First-principles data

r²SCAN gives the (10-13) surface of Ni3GaSb [P-6m2] (no spin) a surface energy σ of 1.61 J/m2. r²SCAN predicts that C5 N15 Si4 Zr16 [P3m1] has a volume of 11.8 Å3/atom. HSE06 predicts that Hg2 O7 Ta2 [Fd-3m] has a calculated Eg^dir of 2.68 eV. r²SCAN predicts that Mn1 Si1 Ti1 [Pnma] has a net spin moment of 0.00 μ_B/atom.